r2SCAN on HSE06 geometries predicts that Pd substituting for Si in zincblende SiGe in F-43m, cubic (an ordered alloy, charge +1, spin 1/2, about C3v symmetry, nucleus: Pd with 4 Ge at 2.43 to 2.45 Å, part of the defect, 2.43 Å from the atom with the most spin) (remark: transition-metal guests' couplings missed their lab check; sensitive to the k-mesh; rough, as it's sensitive to the k-mesh; the orbital term is left out, and may be large) has a ¹⁰⁵Pd isotropic hyperfine parameter a of 4.63 MHz and an axial term (A∥ − a)/2 of the hyperfine interaction with the palladium-105 nucleus of -20.4 MHz.

PBEsol on HSE06 geometries gives Pd substituting for Zn in ZnO (charge -1, spin 1/2, about Cs symmetry, nucleus: Pd with 3 O at 2.10 to 2.31 Å, part of the defect and with the most spin) (remark: transition-metal guests' couplings missed their lab check; the orbital term is left out, and may be large) a ¹⁰⁵Pd isotropic hyperfine parameter a of -81.2 MHz and an axial term (A∥ − a)/2 of the hyperfine interaction with the palladium-105 nucleus of 30.9 MHz.